the study of doping limits (r2SCAN, against HSE06's band edges) predicts that KBiO₃ in R-3 has a p-type pinning energy relative to the VBM of 1.91 eV and an E_CBM − E_pin for n-type doping of -1.52 eV.

r2SCAN+rVV10 gives CuRh₂Te₄ in Fd-3m a G of 25 GPa and an elastic modulus (E) of 67 GPa.